Simulation summary

| Compound | Case | Functional | Remark | Initial-state O 1s binding energy relative to the average for oxygen in the defect-free film [eV] | O 1s binding energy shift in the initial-state approximation, relative to the same atom without the defect [eV] |
|---|---|---|---|---|---|
| amorphous In-Ga-O with In:Ga = 1:5 | O atom (bonded to 2 Ga; 2.84 Å from the defect) at an O vacancy holding two H (charge 0; as two H on metals; the missing O was bonded to 1 In and 2 Ga; nearest metals Ga at 1.6 Å, Ga at 2.1 Å, In at 2.4 Å, Ga at 3.2 Å and Ga at 3.6 Å) | r2SCAN | not checked against measurements; a learned potential made the glass; with the core hole its sign may differ | -1.30 | -0.01 |